Calculated properties

r2SCAN with semicore states gives an O atom (bonded to 4 Zn at 1.94 to 2.00 Å) in non-crystalline In–Ga–Zn oxide with [In]:[Ga]:[Zn] = 1:3:6 (defect-free, quenched sample 5) (remark: such values missed their lab check; a learned potential made the glass) a C_Q (e²qQ/h) of ¹⁷O of 1.60 MHz.

LAK on r2SCAN geometries gives a Zn atom (bonded to 4 O at 1.90 to 2.01 Å) in a-Ga-Zn-O (cation ratio Ga:Zn = 1:5) (defect-free, quenched sample 4) (remark: such values missed their lab check; a learned potential made the glass; the sign means little, as η is near 1) an electric quadrupole interaction constant C_Q(⁶⁷Zn) of -11.9 MHz.

DD-PBE0 on HSE06 geometries gives the point defect Ti_{La} in hexagonal La2O3 (space group P-3m1) (charge 0, spin 1/2, about Cs symmetry, nucleus: La with 7 O at 2.34 to 2.77 Å, 3.44 Å from the atom with the most spin) (remark: hardly checked against measurements for such a metal; the isotropic part lacks core polarization) an A_iso(¹³⁹La) of 29.1 MHz and an anisotropic ¹³⁹La hyperfine coupling constant b (A∥ = a + 2b) of -0.67 MHz.

optB88-vdW on rev-vdW-DF2 geometries predicts that an ordered monolayer of the phosphonic acid C11H23O3P (R-PO(OH)2 → RPO3H* + H*, R = undec-10-enyl, H* on a surface anion) on uncoated rutile-phase SnO2(110) (remark: not checked against measurements; sensitive to the slab's thickness; a small difference, which magnifies errors; at one density or more, not every molecule is bonded to the surface; at one density or more, protons moved, so the layer isn't quite the equation's product; at one density or more, a proton has passed between the heads, so the equation gives their average form) has a ΔE per added molecule (3.11 → 4.66 molecules/nm², ΔE < 0 favorable) of -2.4 eV.

r2SCAN meta-GGA gives a Ga atom (bonded to 5 O; 3.56 Å from the defect) at interstitial H (charge -1; as a hydroxyl; nearest metals In at 2.6 Å, In at 2.7 Å, In at 2.7 Å, In at 2.7 Å and In at 2.7 Å) in non-crystalline In–Ga–Zn oxide with [In]:[Ga]:[Zn] = 4:1:1 (remark: not checked against measurements; a learned potential made the glass; the structure isn't a minimum in HSE06; it may ionize in a larger cell; metals trap two of the electrons, and in HSE06 such forms are almost never as stable as charge +1; without the cell's charged background, about 0.2 eV higher per unit of positive charge; with the core hole its sign may differ) an initial-state contribution to the Ga 1s binding energy shift from the average over Ga atoms in the defect-free film of 0.01 eV and a Ga 1s BE shift (initial state only, same atom, defective minus pristine) of 0.02 eV.

PBEsol on r2SCAN geometries gives the point defect Sn_{C} in TaC (space group Fm-3m) (remark: not checked against measurements) a Sn impurity formation energy, referenced to bulk Sn and diamond of 8.35 eV.

RPBE//r2SCAN+rVV10 gives the etch step (*Ge)2(*SiH)GeH + I(g) → (*Ge)2(*SiH)Ge• + HI(g) (I• taking H) on (100)-(2×1) Si0.5Ge0.5 with one H on each dimer atom (1.22 nm² cell) (remark: r2SCAN+rVV10 missed its lab check on barriers; a barrierless path may exist; a lower path may exist; no saddle was found; one random arrangement of the alloy; semilocal DFT tends to lower or remove radicals' barriers) a forward activation barrier starting from the adsorbed reactant of 0.07 eV.

ωB97M-V with measured sublimation enthalpies predicts that the reaction Pt(MeCp)(CH3)3(g) + 13 O2(g) → Pt(s) + 9 CO2(g) + 8 H2O(g) (remark: this method missed its lab check) has a ΔH_rxn(298 K) of -57.76 eV.

DFT (PBEsol) predicts that wurtzite AlN with Ca on 16.7% of the cation sites and Zr on 16.7% of the cation sites ((0001) film at +1% biaxial strain, one quasi-random Al32Ca8Zr8N48 cell, lowest unconstrained path found for polarization reversal in 48 formula units) (remark: not checked against measurements) has a switching barrier Eb of 39.2 meV per formula unit.

r2SCAN meta-GGA gives an O atom (bonded to 3 Ga; 2.73 Å from the defect) at an O vacancy with one H 2.1 Å away (charge -1; as H on metal; the missing O was bonded to 3 Ga; the metals nearest to the vacant site are Ga at 1.4 Å, Ga at 1.6 Å, Ga at 2.2 Å, Ga at 3.2 Å and Ga at 3.6 Å) in Ga2O3 in the amorphous state (remark: not checked against measurements; a learned potential made the glass; metals trap two of the electrons; without the cell's charged background, about 0.2 eV higher per unit of positive charge; with the core hole its sign may differ) an initial-state contribution to the O 1s binding energy shift from the average over O atoms in the defect-free film of 0.13 eV and an O 1s BE shift (initial state only, same atom, defective minus pristine) of -0.05 eV.

r2SCAN on r2SCAN+rVV10 geometries predicts that a V atom (in Cl2H2O2V; bonded to 2 O and 2 Cl, and to O of the surface) of the adsorbed product of the step O-VOCl2* + H2O → O-VCl2(OH)2* (earlier: VOCl3 binds at O-H and loses Cl as HCl) on α-cristobalite SiO2(101) surface with 4.9 single silanol groups per nm² (coverage 0.61 per nm²) (remark: the product may have lower forms; less sure, as electrons probably drifted into a level that the hole pulls down) has a Bader atomic charge q(V) in the core-hole final state, hole charge counted of 1.86 e and a change in adsorbate Bader electron population from the ground state to the core-hole state (overestimates electron transfer) of 0.45.

HSE06 (relaxed in HSE06) predicts that chlorine incorporated in place of oxygen in an amorphous oxide of In, Ga and Zn in the atomic ratio 10:1:1 (at an O site originally bonded to Ga at 1.86 Å, Ga at 1.87 Å, Zn at 1.97 Å) (remark: a learned potential made the glass; not checked against measurements; one site in one model) has a Fermi level, counted upwards from the conduction band minimum, at which the ion takes two electrons and parts into a neutral O vacancy and a distant ion (charge +1) of 1.50 eV.